Simulation summary

Within CHGNet 0.3.0 (machine-learned potential), NaNO2 (Imm2) (+1.6% uniaxial strain along [010]) is found to have a frequency of the lowest Γ-point optical mode (negative values denote imaginary frequencies) of 57.94 1/cm.
Within PBE, ordered AlP$_{0.5}$As$_{0.5}$ (R3m) (-0.75% uniaxial strain along [11-20]) is found to have a frequency of the lowest Γ-point optical mode (negative values denote imaginary frequencies) of 89.37 1/cm.
Within PET-MAD-S 1.6+D3(BJ) (machine-learned potential), CuPt-ordered In2PAs (R3m) (-0.5% uniaxial strain along [0001]) is found to have a frequency of the lowest Γ-point optical mode (negative values denote imaginary frequencies) of 45.38 1/cm.
Ge1 O6 Ti2 (C2) was studied in MACE-MPA-0 (machine-learned potential), where its frequency of the lowest Γ-point optical mode (negative values denote imaginary frequencies) equals 74.57 1/cm.
half-Heusler ZrCoBi was studied in LDA, where its frequency of the lowest Γ-point optical mode (negative values denote imaginary frequencies) equals 184.0 1/cm.
ordered Ga$_{0.5}$Al$_{0.5}$N (R3m) was studied in PET-OMat-S (machine-learned potential), where its frequency of the lowest Γ-point optical mode (negative values denote imaginary frequencies) equals 179.0 1/cm.
Within PBEsol+D3, Ca1 Se2 (I4/mmm) (+3% uniaxial strain along [001]) is found to have a frequency of the lowest Γ-point optical mode (negative values denote imaginary frequencies) of 25.32 1/cm.
Within PBE+D3(BJ), CdZnAsBr (R3m) is found to have a frequency of the lowest Γ-point optical mode (negative values denote imaginary frequencies) of 16.08 1/cm.
Within MACE-MPA-0 (machine-learned potential), Co1 La4 Mn3 Si4 (Pmm2) is found to have a frequency of the lowest Γ-point optical mode (negative values denote imaginary frequencies) of 66.48 1/cm.
Within rigid-ion Morse (force field), ordered Mg$_{0.5}$Zn$_{0.5}$O (P3m1) (+3% biaxial strain in the (11-20) plane) is found to have a frequency of the lowest Γ-point optical mode (negative values denote imaginary frequencies) of 121.6 1/cm.
Within MACE-MPA-0+D3(BJ) (machine-learned potential), CdCl2-type NiCl2 (R-3m) (-1.5% biaxial strain in the (0001) plane) is found to have a frequency of the lowest Γ-point optical mode (negative values denote imaginary frequencies) of 156.0 1/cm.
Sc5Al3N8 (P3m1) was studied in PET-MAD-S 1.6 (machine-learned potential), where its frequency of the lowest Γ-point optical mode (negative values denote imaginary frequencies) equals 72.11 1/cm.
Mg4 S1 Se1 Te2 (P$\bar{4}$2m) was studied in PET-OMat-S+D3(BJ) (machine-learned potential), where its frequency of the lowest Γ-point optical mode (negative values denote imaginary frequencies) equals 51.17 1/cm.
In3GaTe2Se2 (P3m1) was studied in rev-vdW-DF2, where its frequency of the lowest Γ-point optical mode (negative values denote imaginary frequencies) equals 15.98 1/cm.
Within SevenNet-0+D3(BJ) (machine-learned potential), In4 O10 Si1 Sn1 (Amm2) is found to have a frequency of the lowest Γ-point optical mode (negative values denote imaginary frequencies) of -281.9 1/cm.
Within PET-OMAD-S (machine-learned potential), antifluorite dimagnesium stannide (Fm$\bar{3}$m) (+3% shear strain between [001] and [110]) is found to have a frequency of the lowest Γ-point optical mode (negative values denote imaginary frequencies) of 179.1 1/cm.
Within PBE, InAlO3 (R3c) (on the lattice of InGaO3) is found to have a frequency of the lowest Γ-point optical mode (negative values denote imaginary frequencies) of 126.7 1/cm.
Within PET-OMat-S (machine-learned potential), Al3 Cu1 Ni3 Pt1 (P4mm) is found to have a frequency of the lowest Γ-point optical mode (negative values denote imaginary frequencies) of 80.62 1/cm.
Within LDA, ScCu2 (I4/mmm) is found to have a frequency of the lowest Γ-point optical mode (negative values denote imaginary frequencies) of 166.1 1/cm.
α-quartz silicon dioxide (P3$_{2}$21) (+2% biaxial strain in the (0001) plane) was studied in PBEsol, where its frequency of the lowest Γ-point optical mode (negative values denote imaginary frequencies) equals 107.8 1/cm and its average high-frequency dielectric constant equals 2.430. Measurements on unstrained SiO2 (α-quartz, P3121) find an electronic permittivity of 2.4.
Ba2 O6 Ti1 Zr1 (Pmm2) was studied in PBEsol, where its frequency of the lowest Γ-point optical mode (negative values denote imaginary frequencies) equals -225.1 1/cm, its average high-frequency dielectric constant equals 5.394 and its long-wavelength index of refraction (isotropic average) equals 2.322.
Within r2SCAN, a 2D sheet of S4 Sn1 Zr1 is found to have a frequency of the lowest Γ-point optical mode (negative values denote imaginary frequencies) of 44.94 1/cm.
Within PBEsol, ordered RbBr$_{0.5}$I$_{0.5}$ (P4/mmm) is found to have a frequency of the lowest Γ-point optical mode (negative values denote imaginary frequencies) of 25.91 1/cm and an average high-frequency dielectric constant of 2.719.
ordered Ge$_{0.25}$Si$_{0.75}$ (C2) was studied in PBEsol, where its frequency of the lowest Γ-point optical mode (negative values denote imaginary frequencies) equals 85.29 1/cm.